First-principles data

According to r²SCAN, FeNi3Pt2 (Fmmm) has an electron occupation of the 3d subshell per iron atom of 6.5, a centroid of the occupied Fe 3d PDOS (EF = 0) of -3.61 eV, an electron occupation of the 3d subshell per nickel atom of 8.8, a centroid of the occupied Ni 3d PDOS (EF = 0) of -2.10 eV, an electron occupation of the 5d subshell per platinum atom of 9.1 and a centroid of the occupied Pt 5d PDOS (EF = 0) of -3.80 eV.
According to r²SCAN, Ti2CSe (R3m) has a resistivity–mean free path product along the worst axis of 61.3 ×10⁻¹⁶ Ω m².
According to HSE06, ScCmO3 (Pnma) has a calculated smallest direct band-gap energy Eg,dir of 5.80 eV and a bandgap calculated with spin–orbit coupling (SOC) of 5.20 eV.
At the r²SCAN level, Y12Ru6Bi (Im-3) shows a net magnetization of 0.039 T and an electron spin polarisation at εF of -23 %.
At the r2SCAN+rVV10 level, C8H24Cl2CuN4O8 (P-1) shows a distance to the convex hull of 528 meV atom⁻¹, an energy of cohesion of 3.76 eV/atom and a crystal density of 1.84 g/cm³.
At the r²SCAN level, Hf2Ta2Ru (I4/mmm) shows an average partial charge on hafnium by Bader partitioning of 1.22 e, an average partial charge on tantalum by Bader partitioning of -0.37 e and an average partial charge on ruthenium by Bader partitioning of -1.70 e.
According to r²SCAN, Y2AuAs (Cmcm) has a resistivity–mean free path product along the worst axis of 149 ×10⁻¹⁶ Ω m².
According to r²SCAN, Ni4ZnSb (C2/m) has a plasma energy of 5.07 eV, a root mean square (RMS) electron velocity on the Fermi surface of 4.42 ×10⁵ m/s, a product of electrical resistivity ρ and carrier mean free path λ of 9.06 ×10⁻¹⁶ Ω m², a smallest principal plasma frequency of 4.30 eV, a Drude plasma energy (maximum over directions) of 5.46 eV and a ρλ along the most favorable axis of 8.21 ×10⁻¹⁶ Ω m².